Ti2SSe3 in P3m1, on the lattice of Sn2SSe3 by DFT-LDA (remark: doubtful) => DOS within ~0.2 eV of E_F 0.306 states/eV per atom
Fe3MnPtNi in P4mm, No. 99 by GGA-PBEsol (remark: doubtful) => DOS within ~0.2 eV of E_F 0.871 states/eV per atom, spin polarization near the Fermi level -3.56 %, maximum local spin moment 2.624 μ_B
TiTaRu2 in P4/mmm, No. 123, +1% strain along [001], no Poisson relaxation by GGA-PBEsol => DOS within ~0.2 eV of E_F 0.790 states/eV per atom, mean magnitude of the group velocity on the Fermi surface 3.243 10⁵ m/s, strain energy 1.196 meV per atom, uniaxial stress σ (positive in tension) 3.169 GPa
NdZn2Si2 in I4/mmm, at 8 GPa by DFT-LDA => DOS within ~0.2 eV of E_F 2.427 states/eV per atom, spin polarization near the Fermi level 82.06 %, maximum local spin moment 3.238 μ_B
LuYNi2In in Amm2, +3% biaxial strain in the (100) plane by GGA-PBEsol => DOS within ~0.2 eV of E_F 0.551 states/eV per atom, strain energy 14.94 meV per atom, average in-plane stress (tensile positive) 3.999 GPa
ZnSnS2 in P4mm, No. 99 by SCAN => DOS within ~0.2 eV of E_F 0.113 states/eV per atom
CaAl2Ge2 in P-3m1, No. 164, uniaxially strained by +1.6% along [0001] by WC => DOS within ~0.2 eV of E_F 0.110 states/eV per atom
VSnS2Se2, sheet, -0.75% uniaxial strain in its plane, at right angles to a shortest lattice vector by AM05 => DOS within ~0.2 eV of E_F 0.504 states/eV per atom, spin polarization near the Fermi level 55.24 %, maximum local spin moment 0.927 μ_B
Cu2SiP2 in Pmmm, No. 47 by GGA-PBE => DOS within ~0.2 eV of E_F 0.430 states/eV per atom
TiWRu2N2 in P4mm by revPBE => DOS within ~0.2 eV of E_F 0.701 states/eV per atom
Re2AgGa in P4/mmm, No. 123, under 2 GPa by r²SCAN => DOS within ~0.2 eV of E_F 0.835 states/eV per atom, mean magnitude of the group velocity on the Fermi surface 4.575 10⁵ m/s
Ba2HfReO6 in P4/mmm, No. 123 by PBE+SOC => DOS within ~0.2 eV of E_F 0.266 states/eV per atom
Hf2CSe2 in I4/mmm, No. 139 by r²SCAN (remark: doubtful) => DOS within ~0.2 eV of E_F 0.061 states/eV per atom
Pt3SSe5 in P3m1, -1.5% uniaxial strain along [11-20], other dimensions held by rev-vdW-DF2 => DOS within ~0.2 eV of E_F 0.169 states/eV per atom, strain energy 2.577 meV per atom, uniaxial stress σ (positive in tension) -2.652 GPa
CuZr in Pm-3m, No. 221 by LAK => DOS within ~0.2 eV of E_F 1.461 states/eV per atom, mean magnitude of the group velocity on the Fermi surface 2.744 10⁵ m/s
Al3RhN in Pm-3m, No. 221, fixed Fe3RhN cell by GGA-PBEsol => DOS within ~0.2 eV of E_F 0.275 states/eV per atom